Calculated properties

rhombohedral LiYZrON2 in R3m
functional: r²SCAN+rVV10
G-modulus: 69 GPa
tensile modulus: 176 GPa